Calculated properties

[HSE06 on r2SCAN geometries] amorphous In-Zn oxide (In:Zn = 5:1), O atom (bonded to 4 In; 2.91 Å from the defect) at an O vacancy (charge 0; the missing O was bonded to 3 In; nearest metals In at 2.3 Å, In at 2.3 Å, In at 2.4 Å, In at 2.8 Å and In at 3.2 Å) (remark: such values missed their lab check; a learned potential made the glass): quadrupole coupling C_Q of ¹⁷O = 2.57 MHz
[LAK on r2SCAN geometries] amorphous In-Ga-O with In:Ga = 1:5, O atom (neighbours Ga at 1.88 Å (which has 5 O), Ga at 1.89 Å (5 O), Ga at 1.98 Å (4 O); 2.93 Å from the defect) at an O vacancy (charge 0; the missing O was bonded to 3 Ga; nearest metals Ga at 1.4 Å, Ga at 1.7 Å, Ga at 2.8 Å, Ga at 3.1 Å and Ga at 3.3 Å) (remark: such values missed their lab check; a learned potential made the glass; includes a lasting rearrangement of the glass): quadrupole coupling C_Q of ¹⁷O = 3.81 MHz, field-gradient asymmetry η = 0.39
[DFT-r2SCAN] a-In–Ga–Zn–O with cation ratio In:Ga:Zn = 10:1:1, O atom (bonded to 3 In and 1 Ga; 3.63 Å from the defect) at interstitial H (charge -1; as a hydroxyl; nearest metals In at 2.5 Å, In at 2.6 Å, In at 2.7 Å, In at 2.7 Å and In at 3.0 Å) (remark: such values missed their lab check; a learned potential made the glass; it may ionize in a larger cell; metals trap two of the electrons, and in HSE06 such forms are almost never as stable as charge +1; includes a lasting rearrangement of the glass): quadrupole coupling C_Q of ¹⁷O = -2.58 MHz, field-gradient asymmetry η = 0.62
[LAK on r2SCAN geometries] Ga2O3 in the amorphous phase, O atom (bonded to 3 Ga; 3.53 Å from the defect) at interstitial H (charge -1; as H on metal; nearest metals Ga at 1.7 Å, Ga at 1.9 Å, Ga at 2.8 Å, Ga at 3.2 Å and Ga at 3.3 Å) (remark: such values missed their lab check; a learned potential made the glass; usually not the lowest form at this charge): quadrupole coupling C_Q of ¹⁷O = 5.97 MHz
[HSE06 on r2SCAN geometries] In2O3 in the amorphous phase, O atom (bonded to 4 In; 3.12 Å from the defect) at interstitial H (charge +1; as a hydroxyl; nearest metals In at 2.5 Å, In at 2.6 Å, In at 2.7 Å, In at 2.8 Å and In at 3.0 Å) (remark: such values missed their lab check; a learned potential made the glass): quadrupole coupling C_Q of ¹⁷O = 2.09 MHz
[r2SCAN with semicore states] a-In–Ga–Zn–O with cation ratio In:Ga:Zn = 3:2:1, O atom (bonded to 3 Ga at 1.83 to 1.88 Å), defect-free, quenched sample 8 (remark: such values missed their lab check; a learned potential made the glass): quadrupole coupling C_Q of ¹⁷O = 5.73 MHz
[r2SCAN with semicore states] amorphous Ga-Zn-O with Ga:Zn = 1:2, O atom (bonded to 2 Ga and 2 Zn at 1.83 to 2.14 Å), defect-free, quenched sample 5 (remark: such values missed their lab check; a learned potential made the glass; the sign means little, as η is near 1): quadrupole coupling C_Q of ¹⁷O = 1.80 MHz
[r2SCAN with semicore states] amorphous In-Zn-O with In:Zn = 1:1, O atom (bonded to 4 In at 2.06 to 2.51 Å), defect-free, quenched sample 5 (remark: such values missed their lab check; a learned potential made the glass): quadrupole coupling C_Q of ¹⁷O = -2.39 MHz
[HSE06 on r2SCAN geometries] a-In–Ga–Zn–O with cation ratio In:Ga:Zn = 2:3:1, O atom (bonded to 1 In and 2 Ga; 2.48 Å from the defect) at an O vacancy (charge +2; the missing O was bonded to 2 In, 1 Ga and 1 Zn; nearest metals In at 2.0 Å, Zn at 2.0 Å, In at 2.4 Å, Ga at 2.6 Å and Ga at 3.6 Å) (remark: such values missed their lab check; a learned potential made the glass): quadrupole coupling C_Q of ¹⁷O = 5.66 MHz
[LAK on r2SCAN geometries] a-In–Ga–Zn–O with cation ratio In:Ga:Zn = 2:1:3, O atom (bonded to 2 In and 2 Zn; 2.46 Å from the defect) at an O vacancy (charge +2; the missing O was bonded to 3 In and 1 Zn; nearest metals In at 2.1 Å, In at 2.4 Å, In at 2.7 Å, Zn at 2.8 Å and Zn at 3.4 Å) (remark: such values missed their lab check; a learned potential made the glass; includes a lasting rearrangement of the glass): quadrupole coupling C_Q of ¹⁷O = 3.27 MHz
[LAK on r2SCAN geometries] amorphous Ga-Zn-O with Ga:Zn = 1:1, O atom (bonded to 2 Ga and 1 Zn; 3.36 Å from the defect) at interstitial H (charge +1; as a hydroxyl; nearest metals Zn at 2.3 Å, Ga at 2.3 Å, Zn at 2.4 Å, Ga at 2.6 Å and Ga at 2.6 Å) (remark: such values missed their lab check; a learned potential made the glass): quadrupole coupling C_Q of ¹⁷O = 4.22 MHz
[DFT-r2SCAN] amorphous In-Ga-O with In:Ga = 1:2, O atom (bonded to 3 In; 2.79 Å from the defect) at interstitial H (charge +1; as a hydroxyl; nearest metals In at 2.5 Å, In at 2.5 Å, In at 2.7 Å, Ga at 2.7 Å and Ga at 2.7 Å) (remark: such values missed their lab check; a learned potential made the glass): quadrupole coupling C_Q of ¹⁷O = 5.27 MHz, field-gradient asymmetry η = 0.51
[LAK on r2SCAN geometries] amorphous In-Ga-O with In:Ga = 3:1, O atom (bonded to 3 In and 1 Ga; 3.88 Å from the defect) at interstitial H (charge -1; as H on metal; nearest metals Ga at 1.7 Å, In at 2.0 Å, Ga at 2.6 Å, In at 3.6 Å and Ga at 3.7 Å) (remark: such values missed their lab check; a learned potential made the glass; usually not the lowest form at this charge): quadrupole coupling C_Q of ¹⁷O = 2.37 MHz
[DFT-r2SCAN] amorphous In-Ga-Zn oxide (In:Ga:Zn = 1:3:6), O atom (bonded to 2 Ga and 1 Zn; 3.39 Å from the defect) at interstitial H (charge +1; as a hydroxyl; nearest metals Ga at 2.5 Å, Zn at 2.6 Å, In at 3.0 Å, Zn at 3.0 Å and Zn at 3.1 Å) (remark: such values missed their lab check; a learned potential made the glass): quadrupole coupling C_Q of ¹⁷O = 5.40 MHz, field-gradient asymmetry η = 0.75
[LAK on r2SCAN geometries] amorphous In-Ga-Zn oxide (In:Ga:Zn = 1:2:1), O atom (bonded to 2 Ga and 1 Zn at 1.84 to 1.97 Å), defect-free, quenched sample 6 (remark: such values missed their lab check; a learned potential made the glass): quadrupole coupling C_Q of ¹⁷O = 4.79 MHz
[DFT-r2SCAN] amorphous InGaZnO4, O atom (bonded to 1 In, 1 Ga and 2 Zn; 2.81 Å from the defect) at an O vacancy with one H 2.7 Å away (charge -1; as H on metal; the missing O was bonded to 1 In and 3 Zn; the metals nearest to the vacant site are In at 1.4 Å, Zn at 2.2 Å, Zn at 2.4 Å, Zn at 3.0 Å and In at 3.2 Å) (remark: such values missed their lab check; a learned potential made the glass; metals trap two of the electrons, and in HSE06 such forms are almost never as stable as charge +1; includes a lasting rearrangement of the glass): quadrupole coupling C_Q of ¹⁷O = -3.19 MHz, field-gradient asymmetry η = 0.42